{"formula": "Ta4W3Ru", "sg": "Pmmm", "xc": "DFT-r2SCAN", "DOS at the Fermi level (SOC included) [per eV per atom]": 0.43, "binding energy per atom relative to free atoms (SOC included) [eV atom⁻¹]": 7.60}
{"formula": "Th₂LiNa₃Te₆", "sg": "C2/m", "xc": "r2SCAN+rVV10", "average Na Bader charge [e]": 0.85, "average Li Bader charge [e]": 0.91, "average Th Bader charge [e]": 2.07, "average Te Bader charge [e]": -1.27}
{"formula": "Y2ZnTe4", "sg": "Pnma", "xc": "r2SCAN+rVV10", "effective mass of holes in the a direction [m₀]": 0.43, "b-axis hole effective mass [m₀]": 0.44, "c-axis hole effective mass [m₀]": 0.67}
{"formula": "Ga₃Nb₂Zr₄C₃", "sg": "C2/c", "xc": "DFT-r2SCAN", "stiffness coefficient c46 [GPa]": -0.3}
{"formula": "MoZr₂O₆", "sg": "P1̄", "xc": "r2SCAN+U", "magnetization [T]": 0.23}
{"formula": "FeMn₄Ge", "sg": "Cmmm", "xc": "DFT-r2SCAN", "stiffness coefficient c11 [GPa]": 243, "stiffness coefficient c12 [GPa]": 86.2, "stiffness coefficient c13 [GPa]": -1.6, "stiffness coefficient c22 [GPa]": 118, "stiffness coefficient c23 [GPa]": 88.8, "stiffness coefficient c33 [GPa]": 246}
{"formula": "Zr4AlSi", "sg": "P4/mcc", "xc": "DFT-r2SCAN", "first-neighbor distance r(Al–Al) [Å]": 2.69, "first-neighbor distance r(Si–Si) [Å]": 2.69, "nearest-neighbour bond length d(Zr–Si) [Å]": 2.83}
{"formula": "BeNa₂Se₂", "sg": "Ibam", "xc": "DFT-r2SCAN", "energy above the convex hull [meV per atom]": 0.0, "atomisation energy per atom [eV atom⁻¹]": 3.36, "ρ [g/cm3]": 3.36}
{"formula": "Ga₂TeS₂", "sg": "Cc", "xc": "r2SCAN shifted to the HSE06 gap", "zero-frequency electronic refractive index": 2.69, "high-frequency dielectric constant ε_∞": 7.25, "RI at 589 nm": 2.93, "birefringence in the long-wavelength limit": 0.152, "refractive-index anisotropy at 589 nm": 0.222, "lowest photon energy with direct absorption coefficient α_dir ≥ 1 μm⁻¹ [eV]": 1.47}
{"formula": "Hg₃Ni₂La₄", "sg": "P2/m", "xc": "DFT-r2SCAN", "La 5d partial density of states at the Fermi level per eV per La atom": 0.91, "La 4f partial density of states at the Fermi level per eV per La atom": 0.11, "Ni 3d partial density of states at the Fermi level per eV per Ni atom": 0.26, "Hg 5d partial density of states at the Fermi level per eV per Hg atom": 0.022}
{"formula": "Sr₂Nb₂O₇ (strontium pyroniobate)", "sg": "Cmc2₁", "xc": "DFT-r2SCAN", "electron band mass [m₀]": 1.40}
{"formula": "SnNbHfC", "sg": "P3̄m1", "xc": "DFT-r2SCAN", "G [GPa]": 95.5, "elastic modulus [GPa]": 239, "Poisson coefficient": 0.25, "ρ [g/cm3]": 10.1, "incompressibility K [GPa]": 159, "universal anisotropy index A^U": 0.09}
{"formula": "CoRhGa2", "sg": "P4/mmm", "xc": "DFT-r2SCAN", "mean atomic volume [Å^3/atom]": 12.7}
{"formula": "InCdBr₂F", "sg": "P2₁/m", "xc": "r2SCAN+rVV10", "electron effective mass m_e* at 10° to [101] [m₀]": 0.31, "b-axis electron effective mass [m₀]": 0.35, "electron effective mass m_e* at 4° to [101̄] [m₀]": 2.3}
{"formula": "TiTaFe2", "sg": "P4/mmm", "xc": "DFT-r2SCAN", "magnetization M [μB per atom]": 0.26}
{"formula": "FeZrSc₂", "sg": "Cmcm", "xc": "DFT-r2SCAN", "mean atomic volume [Å^3/atom]": 20.5}
{"formula": "GaAu₂Mg₃", "sg": "P4/mmm", "xc": "DFT-r2SCAN", "bulk modulus B [GPa]": 74}
{"formula": "FeNa₄KO₄", "sg": "Pbca", "xc": "DFT-HSE06", "calculated energy gap [eV]": 3.59}
{"formula": "C10H6O4N4", "sg": "Fmmm", "xc": "r2SCAN+rVV10", "m_e* (DOS) [m₀]": 4.2, "N_c at 300 K [cm^-3]": 2.1e+20, "energy separation between the two lowest conduction bands [eV]": 0.18, "hole effective mass m_h* [m₀]": 2.0, "hole density-of-states effective mass [m₀]": 2.6, "valence band effective density of states N_v at 300 K [cm^-3]": 1.1e+20}
{"formula": "Ag₃GeF₇", "sg": "Cm", "xc": "DFT-r2SCAN", "valence-band hole effective mass at an angle of 3° to c [m₀]": 2.3, "b-axis hole effective mass [m₀]": 8.3, "effective mass of holes at 3° to the bc-plane normal [m₀]": 21}
{"formula": "Ti₂Cu₂La₂Ra₂O₁₁", "sg": "P4/mmm", "xc": "r2SCAN+U", "energy above the convex hull [meV per atom]": 0.0, "ρ [g/cm3]": 7.41, "formation energy with SOC [eV atom⁻¹]": -2.939}
{"formula": "Bi₃Pd₁₂Y", "sg": "P4/mmm", "xc": "DFT-r2SCAN", "mean atoms-in-molecules (AIM) basin volume for Y [Å3]": 13.2, "mean atoms-in-molecules (AIM) basin volume for Pd [Å3]": 17.1, "mean atoms-in-molecules (AIM) basin volume for Bi [Å3]": 18.8}
{"formula": "CaMgPd2In4", "sg": "Amm2", "xc": "DFT-r2SCAN", "per-atom electron population of the occupied Pd(4d) states": 9.4, "palladium 4d band centre (filled states only, Fermi level at zero) [eV]": -3.35, "per-atom electron population of the occupied In(5s) states": 1.2, "indium 5s band centre (filled states only, Fermi level at zero) [eV]": -5.81, "per-atom electron population of the occupied In(5p) states": 2.4, "indium 5p band centre (filled states only, Fermi level at zero) [eV]": -2.91}
{"formula": "GaF₂", "sg": "C2/c", "xc": "r2SCAN with spin–orbit coupling", "electronic band gap at the r2SCAN+SOC level [eV]": 3.04}